First-principles data

HSE06 run on orthorhombic Pd₅Si [Cmcm], neutral O in an interstitial position (Oᵢ), 36-atom supercell finished: DOS within ~0.4 eV of E_F = 0.455 states/eV per atom
HSE06+D3(BJ) run on monoclinic WTaS₃Se [Pm] finished: DOS within ~0.4 eV of E_F = 0.306 states/eV per atom
HISS run on tetragonal Sn₄AgPt₃Sr₂ [P-4m2], neutral Ag on the Pt site (Ag(Pt)) (4-fold site), 30-atom supercell finished: DOS within ~0.4 eV of E_F = 0.341 states/eV per atom
OFR2 run on Hf2CN [R3m], neutral N-on-C antisite, 28-atom cell finished: DOS within ~0.4 eV of E_F = 0.312 states/eV per atom
HISS run on rhombohedral Pt₃Ru₂ [R-3m], Pd replacing Pt (Pd(Pt)) (next to 12 Pt), on 1 of 21 sublattice sites finished: DOS within ~0.4 eV of E_F = 0.772 states/eV per atom
HISS run on tetragonal Pd₆TaTe [P4/mmm], neutral Pd vacancy defect (Vac(Pd)) (next to 8 Pd, 2 Ta and 2 Te), 32-atom supercell finished: DOS within ~0.4 eV of E_F = 0.333 states/eV per atom
HISS run on hexagonal Ti₄PbZnN₂ [P-6m2] finished: DOS within ~0.4 eV of E_F = 0.435 states/eV per atom
mBEEF run on tetragonal Pt₅TiP [P4/mmm] finished: DOS within ~0.4 eV of E_F = 0.548 states/eV per atom
r2SCAN run on trigonal NbZnF₆ [P312], neutral H in an interstitial position (Hᵢ), 24-atom supercell finished: DOS within ~0.4 eV of E_F = 0.754 states/eV per atom
HSE06 run on tetragonal Au₄HfMg₃ [P4/mmm], Ag replacing Mg (Ag(Mg)) (site 1 of 2), on 1 of 12 sublattice sites finished: DOS within ~0.4 eV of E_F = 0.384 states/eV per atom
r2SCAN run on fluorite-type CoSi2 [Fm-3m], Mo substituting for Co, 1 in 8 finished: DOS within ~0.4 eV of E_F = 0.260 states/eV per atom
BEEF-vdW run on tetragonal Ga₂Ni₅Si [I4/mmm], neutral Si on the Ni site (Si(Ni)) (next to 8 Ni and 4 Si), 32-atom supercell (remark: doubtful: the average over energy may be far from the value at the Fermi level itself, and can even change the other way) finished: DOS within ~0.4 eV of E_F = 0.534 states/eV per atom
optB88-vdW run on tetragonal Al₂Ti [I4₁/amd], Li replacing Ti (Li(Ti)), on 1 of 8 sublattice sites finished: DOS within ~0.4 eV of E_F = 0.442 states/eV per atom
r2SCAN+D3(BJ) run on monoclinic Y₄CNSe₂ [P2/m], neutral Se vacancy defect (Vac(Se)) (site 2 of 2), 32-atom supercell finished: DOS within ~0.4 eV of E_F = 0.292 states/eV per atom
r2SCAN run on tetragonal Ni₅Ce₂C₃ [P4/mbm] finished: DOS within ~0.4 eV of E_F = 0.790 states/eV per atom, spin polarisation near the Fermi level = 54.10 %, largest on-site spin moment = 0.745 μB
r2SCAN run on W2MoN3 [C2], neutral W-on-Mo antisite, 36-atom cell finished: DOS within ~0.4 eV of E_F = 0.523 states/eV per atom
HSE06 run on rhombohedral Cu₂Ag₇ [R-3], Cd replacing Cu (Cd(Cu)), on 1 of 8 sublattice sites (remark: doubtful) finished: DOS within ~0.4 eV of E_F = 0.207 states/eV per atom
HSE06 run on Ta5Nb3C8 [R-3m], O substituting for C (site 1 of 4), 12.5% O finished: DOS within ~0.4 eV of E_F = 0.274 states/eV per atom
HSE06 run on tetragonal CrPbCs₂Cl₆ [I4/m], Sn replacing Pb (Sn(Pb)), on 1 of 4 sublattice sites finished: DOS within ~0.4 eV of E_F = 0.004 states/eV per atom, net μ_spin per cell = 16 μB, largest on-site spin moment = 3.572 μB
rev-vdW-DF2 run on AlB2-type magnesium diboride [P6/mmm], Sc replacing Mg (Sc(Mg)), on 1 of 24 sublattice sites finished: DOS within ~0.4 eV of E_F = 0.216 states/eV per atom
r2SCAN+SOC run on hexagonal AuLaSi [P6₃/mmc], Cu replacing Au (Cu(Au)), doped with 12.5% copper finished: DOS within ~0.4 eV of E_F = 0.500 states/eV per atom
HSE06 run on BaRuIrGe2 [I-4m2], neutral Ru vacancy, 25-atom cell finished: DOS within ~0.4 eV of E_F = 0.336 states/eV per atom
HSE06 run on trigonal WNbTa₂S₈ [P3m1], P replacing S (P(S)) (site 4 of 8), on 1 of 32 sublattice sites (remark: doubtful: the cells may differ in a second way, such as a distortion that only some of them made, so their differences needn't come from the stated change) finished: DOS within ~0.4 eV of E_F = 0.391 states/eV per atom
HSE06 run on antiperovskite ZnNi₃C, Mg replacing Zn (Mg(Zn)), on 1 of 8 sublattice sites finished: DOS within ~0.4 eV of E_F = 0.435 states/eV per atom
r2SCAN+rVV10 run on CoNi6Cu [P4/mmm], neutral Co-on-Ni antisite (next to 4 Co and 8 Ni), 32-atom cell finished: DOS within ~0.4 eV of E_F = 0.959 states/eV per atom, spin polarisation near the Fermi level = -69.63 %, net μ_spin per cell = 24.54 μB, largest on-site spin moment = 2.028 μB
r2SCAN run on orthorhombic Sn₄Ag₃MgBa₂ [C222], As replacing Sn (As(Sn)) (site 1 of 3), on 1 of 12 sublattice sites finished: DOS within ~0.4 eV of E_F = 0.403 states/eV per atom
BEEF-vdW run on Ta3Sn [Pm-3n] finished: DOS within ~0.4 eV of E_F = 0.981 states/eV per atom
r2SCAN run on orthorhombic Nb₂CN [Cmc2₁], neutral N vacancy defect (Vac(N)), 32-atom supercell finished: DOS within ~0.4 eV of E_F = 0.492 states/eV per atom
HSE06 run on VNiP [P-62m], Se substituting for P (3-fold site), 1 in 9 finished: DOS within ~0.4 eV of E_F = 0.349 states/eV per atom
HSE06 run on cubic SnCu₆O₈ [Fm-3m], neutral interstitial O (Oᵢ), 30-atom supercell finished: DOS within ~0.4 eV of E_F = 0.354 states/eV per atom
rev-vdW-DF2 run on Cu3Si [C2/m] finished: DOS within ~0.4 eV of E_F = 0.304 states/eV per atom
LDA run on orthorhombic lead dioxide [Pnma], Pt replacing Pb (Pt(Pb)), on 1 of 8 sublattice sites (remark: doubtful: the average over energy may be far from the value at the Fermi level itself, and can even change the other way) finished: DOS within ~0.4 eV of E_F = 0.285 states/eV per atom